Computed values

According to CCSD(T)//ωB97X-D3(BJ), the gas-phase insertion VCl4 + SiCl2 → V(SiCl3)Cl3 (remark: the same calculation in ωB97M-V missed its lab check on transition metals' reaction enthalpies) has a reaction enthalpy at 298 K of -128.7 kJ/mol.